Calculated properties

At the optB88-vdW//rev-vdW-DF2 level, the reaction of adsorbed ZrI4 with adsorbed AlI2 to adsorbed AlI3 and adsorbed ZrI3 on Al-terminated D0₂₃-ZrAl3(110) (remark: this method puts whole depositions too far uphill) shows an energy change of the surface reaction, each species adsorbed on its own of 0.34 eV.
According to HSE06-D3(BJ)//r2SCAN+rVV10, the etch step *AlF2 + HF(g) → *AlF2-F + H (on 1 O), where F is shared with Al (HF splitting its H-F bond; once the site has reacted with 2 HF) on clean alpha-Al2O3 (1-102) (simulation box with 1.22 nm² in-plane area) (remark: not checked against measurements; a barrierless path may exist; a higher saddle may lie on the way; the saddle covers only a later part of the step) has a kinetic barrier from the starting point of the reaction pathway of -0.01 eV, a transition-state energy relative to the separated reactants of -1.76 eV and an Ea,overall (largest value of later-state energy minus earlier-state energy) of 0.00 eV.
At the PBEsol on HSE06 geometries level, Cd_Si in α-quartz SiO2 [P3221] (charge -1, spin 1/2, about C1 symmetry, nucleus: Si with 4 O at 1.57 to 1.64 Å, 4.13 Å from the atom with the most spin) (remark: the isotropic part lacks core polarization) shows an isotropic HFCC of ²⁹Si of 7.18 MHz and a ²⁹Si anisotropic HFCC A_aniso (A∥ = A_iso + 2A_aniso) of -0.32 MHz.
According to r2SCAN+rVV10//rev-vdW-DF2, the reaction TaCl* → Ta* + Cl* on Al-terminated Al3Ta(110) precovered with 2.9 I per nm² (1.4 nm² cell) (remark: the same calculation in rev-vdW-DF2 missed its lab check on clean surfaces' barriers) has a transition-state destabilisation relative to the clean surface, both energies referenced to the gas (positive = less stable) of -1.23 eV.
At the DD-PBE0 on HSE06 geometries level, the Ag_Zn-Li_Zn associate in wurtzite ZnO (charge 0, spin 1, about Cs symmetry, nucleus: Zn with 4 O at 1.95 to 2.01 Å, 3.26 Å from the atom with the most spin) shows a quadrupole coupling constant of ⁶⁷Zn of 12.7 MHz and a spin-up minus spin-down electron count in the atom's Voronoi cell of 0.005 electrons.
At the RPBE//rev-vdW-DF2 level, the cyclic adsorbate cyclo[CH(CH2CH3)CH2CH2CH2CH2] on an Ir(100) slab (remark: the same calculation in rev-vdW-DF2 missed its lab check) shows an Ead (negative = bound) of 0.36 eV and a formation energy w.r.t. CH4(g) + H2(g) of 6.03 eV.
At the LAK ΔSCF on r2SCAN geometries level, a Ga atom (with a share of the trapped electrons; neighbours O at 1.92, 1.93, 1.97 and 2.11 Å; nearest metal Ga at 2.50 Å; 1.78 Å from the defect) at an O vacancy holding one H (charge -1; as H on metal; the missing O was bonded to 3 Ga; nearest metals Ga at 1.8 Å, Ga at 1.8 Å, Ga at 2.0 Å, Ga at 3.3 Å and Ga at 3.6 Å) in amorphous InGaO_x (In/Ga = 1/5) (remark: not checked against measurements; a learned potential made the glass; metals trap two of the electrons, and in HSE06 such forms are almost never as stable as charge +1; without the cell's charged background, about 0.2 eV higher per unit of positive charge) shows a ΔBE(Ga 2p) relative to the Ga mean in the defect-free film of -0.89 eV.
At the r2SCAN+rVV10 level, a shorted capacitor of wurtzite Al0.67Sc0.33N (0001) on Pt(111) and under Hf-ended HfN(111) (8 cation planes thick, ordered alloy with zigzag chains of the rarer cation, fcc Pt and rock-salt HfN strained to fit the film, abrupt single-domain model, polarized away from the top interface, planes counted from the interface that the polarization points away from) (remark: not checked against measurements) shows an out-of-plane polar offset Δz(cation–anion) at cation plane 7 of 0.54 Å and an out-of-plane polar offset Δz(cation–anion) at cation plane 8 of 0.59 Å.
At the r2SCAN+rVV10 level, an SnS-type monolayer of PbSnS2 (Sn and S above, Pb and S below) (relaxed from a polar start) (remark: not checked against measurements) shows a length of the armchair lattice vector of 4.246 Å, a lattice constant along the zigzag direction of 4.096 Å, a thickness between the outermost atomic planes of 2.92 Å, a polar displacement of the metal atoms along the armchair direction of 0.263 Å, an in-plane dipole moment per unit area (2D polarization) of 214 pC/m and an electrostatic potential jump across the slab, top minus bottom vacuum of -0.868 V.
At the harmonic transition-state theory on RPBE//rev-vdW-DF2 level, the reaction Sc(N(CH3)2)3* → Sc(CH3NCH2)(N(CH3)2)2* + H* on Al/Sc-terminated Al3Sc(111) precovered with 5.4 C2H5 per nm² (slab area 2.03 × 10⁻¹⁴ cm² per cell) (remark: the barrier may be too high, as the path starts above the reactants' lowest state; may be too fast, as any rise to the separated fragments isn't counted; the reactant is unbound in this method, so this means little) shows a base-10 logarithm of the forward reaction rate constant in s⁻¹ at 200 °C of -6.5, a base-10 logarithm of the forward reaction rate constant in s⁻¹ at 300 °C of -3.2 and a base-10 logarithm of the forward reaction rate constant in s⁻¹ at 400 °C of -0.9.
According to r2SCAN with semicore states, an O atom (bonded to 3 In and 1 Zn at 1.89 to 2.48 Å) in amorphous InZnO_x (In/Zn = 1/1) (undefected host, quenched structure no. 7) (remark: such values missed their lab check; a learned potential made the glass) has a NQCC C_Q for ¹⁷O of 2.82 MHz.
According to ωB97X-D3(BJ), gaseous TeMePh⁻ (doublet, in loosely held pieces, anion of: methyl(phenyl)tellurium) (remark: the ion is at best metastable) has a zero-point vibrational energy (ZPVE) of 3.304 eV.
According to HSE06 on r2SCAN+rVV10 geometries, indium-doped GaN, hexagonal BN-like polymorph with planarity enforced, 16.7% cation-site doping (on a wurtzite-phase (0001) template at 0% epitaxial strain, single quasirandom Ga40In8N48 supercell) (remark: this method missed its lab check) has a theoretical E_gap (counting any defect levels) of 2.81 eV.
According to PBE0-D3(BJ)//ωB97X-D3(BJ), the gas-phase dissociative electron attachment e⁻ + PH(NEt2)2 → PH(NEt2) + NEt2⁻ (remark: not checked against measurements) has a thermochemical threshold at 0 K of 2.07 eV.
At the HSE06 on r2SCAN geometries level, an In atom (bonded to 6 O; 3.98 Å from the defect) at an O vacancy (charge +2; the missing O was bonded to 3 In and 1 Ga; nearest metals Ga at 1.8 Å, In at 2.1 Å, In at 2.1 Å, In at 2.6 Å and Ga at 3.8 Å) in amorphous InGaO_x (In/Ga = 2/1) (remark: such values missed their lab check, which had only other elements; a learned potential made the glass; includes a lasting rearrangement of the glass; the sign means little, as η is near 1) shows a C_Q (e²qQ/h) of ¹¹⁵In of -287 MHz.
At the DFT-r2SCAN level, vacancy-mediated migration of Ag in TiSi [Pnma] (on the Si site, paired with a V_Si, axes b < c < a) shows a Bader charge on Ag at the saddle point of -1.35 e, an Ag magnetic moment at the saddle point of 0.01 μB, a V_rel (saddle point) of 13.6 Å³, a minimum Ag-Si distance at the transition state of 2.44 Å and a minimum Ag-Ti distance at the transition state of 2.64 Å.
At the optB88-vdW//rev-vdW-DF2 level, F(ads) on CoSi2(110), Co/Si-terminated (remark: the same calculation in rev-vdW-DF2 missed its lab check on binding energies) shows a Gibbs free energy change on adsorption (harmonic) at 200 °C and 10 Pa of -4.06 eV, a Gibbs free energy change on adsorption (harmonic) at 300 °C and 10 Pa of -3.86 eV and a Gibbs free energy change on adsorption (harmonic) at 400 °C and 10 Pa of -3.65 eV.
At the r2SCAN on r2SCAN+rVV10 geometries level, a free-standing (010) film of 2 cation layers cut from polar orthorhombic (Pca21) Hf0.5Zr0.5O2 (polar axis c, Hf and Zr in alternate planes, bare) (remark: not checked against measurements; it may have no barrier to the lower form; only metastable) shows a specific surface energy (mean of both faces) of 1.81 J/m2.
According to r2SCAN+rVV10, the etch step H(g) → H (on the site's neighbour Si), with none of the surface's bonds parted (the first reaction of H• near the Si-Si back bond of (*Si)2SiCl2; once the site has reacted with 1 Cl2) on chlorine-passivated Si0.5Ge0.5(100)-2×1 surface with a single Cl bonded to every dimer atom (near the site: one Si that starts bonded to Si at 2.33, Si at 2.35, Si at 2.35 and Ge at 2.41 Å, 1.22 nm² cell) (remark: includes the strain of a crowded layer; one random arrangement of the alloy; the saddle may be that of another motion) has a Si-H distance at the transition state (a bond that the reaction forms) of 3.95 Å.
At the HSE06 on r2SCAN geometries level, a Ga atom (bonded to 4 O; 3.16 Å from the defect) at an O vacancy holding two H (charge +2; as one H on metal and a hydroxyl; the missing O was bonded to 2 Ga and 1 Zn; nearest metals Ga at 1.6 Å, Zn at 2.7 Å, Ga at 2.8 Å, Ga at 2.8 Å and Ga at 3.1 Å) in In-Ga-Zn oxide (amorphous, 1:2:1 metal atomic ratio) (remark: such values missed their lab check; a learned potential made the glass) shows a ⁷¹Ga quadrupole coupling constant (C_Q) of 23.3 MHz.
At the ωB97M-V/SMD//B3LYP-D4 level, the aqueous cleavage of the Si-H bond of Si-H at a corner of a ten-atom cage cut from silicon and capped with H, as on a (111) face (a cluster model of silicon) by F⁻ with NH4⁺ (3 further explicit waters, etchant at 1 mol/L, its parts already together, associative path) (remark: this method missed its lab check) shows an electronic energy change on forming the reactant complex from the isolated reactants of -28.6 kJ mol⁻¹, a ΔE_elec of the intermediate (adduct) vs. separated reactants of -7.8 kJ mol⁻¹, an Eel(TS2, Si–H breaking and H transfer) − Eel(separated reactants) of 94.2 kJ mol⁻¹ and an Eel(product complex) − Eel(separated reactants) of -43.9 kJ mol⁻¹.
According to r2SCAN+rVV10 with HSE06 band edges, Mn_Ge in Ge4Se3S [P-1] (chemically ordered alloy, 2i position bonded to 1 sulfur and 2 selenium atoms at 2.53 Å on average, referenced to the pure elemental phases) (remark: not checked against measurements) has a formation energy ΔEf with the Fermi level at the center of the bandgap of -0.92 eV and a stable charge state q at midgap EF of 0.00 e.
At the r2SCAN with semicore states level, an In atom (bonded to 5 O at 2.04 to 2.43 Å) in In-Ga-Zn oxide (amorphous, 4:1:1 metal atomic ratio) (undefected host, quenched structure no. 6) (remark: such values missed their lab check, which had only other elements; a learned potential made the glass) shows a C_Q (e²qQ/h) of ¹¹⁵In of -322 MHz.
At the r2SCAN molecular dynamics level, the recoil ejection of O from the surface of bare bixbyite In2O3(111) (primary knock-on atom O, 1.36 Å deeper than the outermost atom, 4 O–In bonds to the slab, directed along the normal toward vacuum, 1.78 nm² cell, 0 K) (remark: not checked against measurements; from the kinematics of one elastic head-on hit from behind, so not a sputtering threshold) shows an incident He ion energy Ei at which T_max reaches the recoil threshold of 11.5 eV, an incident Ne ion energy Ei at which T_max reaches the recoil threshold of 7.48 eV, an incident Ar ion energy Ei at which T_max reaches the recoil threshold of 9.04 eV, an incident Kr ion energy Ei at which T_max reaches the recoil threshold of 13.7 eV, an incident Xe ion energy Ei at which T_max reaches the recoil threshold of 19.1 eV and a knock-on threshold (incident electron energy) of 51.3 keV.
According to harmonic transition-state theory on r2SCAN+rVV10//rev-vdW-DF2, the reaction Mo(NH)(PF3)* → MoN(PF3)* + H* on Mo/N-terminated β-Mo2N(001) (remark: the same calculation in rev-vdW-DF2 missed its lab check on barriers) has a base-10 logarithm of the forward reaction rate constant in s⁻¹ at 200 °C of -0.7, a base-10 logarithm of the forward reaction rate constant in s⁻¹ at 300 °C of 1.7 and a base-10 logarithm of the forward reaction rate constant in s⁻¹ at 400 °C of 3.5.
According to optB88-vdW//rev-vdW-DF2, the loss of one H atom from adsorbed HCOOH to the Rh(211) surface, leaving COOH* and H*, at a CH2CHCH2 precoverage of 2.8 per nm² (slab area 1.07 × 10⁻¹⁴ cm² per cell) (remark: not checked against measurements) has an energy change of the surface reaction, each species adsorbed on its own of -0.56 eV.
At the DFT-r2SCAN level, an O atom (bonded to 1 Ga and 2 Zn; to 2 Ga and 2 Zn without the defect; 2.74 Å from the defect) at an O vacancy holding one H (charge -1; as H on metal; the missing O was bonded to 1 In, 2 Ga and 1 Zn; nearest metals Ga at 1.6 Å, Ga at 1.6 Å, Zn at 2.1 Å, In at 2.1 Å and In at 3.7 Å) in In-Ga-Zn oxide (amorphous, 2:1:1 metal atomic ratio) (remark: such values missed their lab check; a learned potential made the glass; it may ionize in a larger cell; metals trap two of the electrons, and in HSE06 such forms are almost never as stable as charge +1) shows a NQCC C_Q for ¹⁷O of -4.15 MHz and an electric-field-gradient (EFG) asymmetry η of 0.71.
According to rev-vdW-DF2 with HSE06 band edges, Li_i in Al3YN4 [Cm] (ordered compound, μi set to the pure elements) (remark: a lower state may be missing; not checked against measurements) has a formation energy ΔEf with the Fermi level at the center of the bandgap of 0.10 eV and a stable charge state q at midgap EF of 1 e.
According to r2SCAN-D4//ωB97X-D3(BJ) (ωB97X-V for some structures), the reactant complex of the gas-phase abstraction Ru(C6H6)(chd) + O → Ru(cyclo[CH2CHCHCHCHCH])(C6H6) + OH (triplet; chd: 1,3-cyclohexadiene) (remark: not checked against measurements) has a relative enthalpy at 298 K (vs. separated reactants) of -250.3 kJ mol⁻¹.
At the PBEsol ΔSCF on r2SCAN+rVV10 geometries level, an F atom (bonded to Al of the surface; the higher in binding energy of 2 such) of reacted MoF6 (split into F4Mo (on Al and N) and 2 × F (on Al)) on pristine AlN(10-10) (adsorbed at an areal density of 1.08/nm²) (remark: its lab check passed, but had no case like this; other products may be lower) shows a F 1s BE (vs. E_vac of the adsorbate-free surface, one-point calibration to experiment) of 689.24 eV.
According to RPBE on rescaled rev-vdW-DF2 geometries, inward hopping of Si atoms at the RuAl(110) surface with Al/Ru termination (Si at 1.3 atoms/nm², initial state the most stable surface site, final state the most stable site 2.15–4.3 Å beneath the surface) (remark: not checked against measurements; the saddle leads to a state with a displaced host atom) has an overall energy barrier without zero-point correction of 4.70 eV.
According to HISS, the O-site Cl dopant in amorphous InGaZnO (In/Ga/Zn = 4/2/3) (for EF at the conduction band minimum and ½Cl2 and ½O2 reservoirs, at the oxygen site formerly bound to indium at 2.10, 2.11 and 2.18 Å) (remark: a learned potential made the glass; not checked against measurements; one site in one model; may include the glass's own relaxation; includes a lasting rearrangement of the glass) has a formation energy in charge state +1 of 0.87 eV.